We ran PET-OMAD-S (machine-learned potential) on Na8Se3O (space group Pm-3m) and found that its Debye temperature from elastic constants is 263.3 K. When MnCo2Ni2 (space group C2/m) is calculated with MEAM (force field), the Debye temperature from elastic constants is 433.5 K. We ran GGA-PBEsol on Cd5S2Se2Te (space group Imm2) and found that its Debye temperature from elastic constants is 187.5 K. When CSi5 (space group P2/m) is calculated with PET-OMAD-S (machine-learned potential), the Debye temperature from elastic constants is 638.6 K.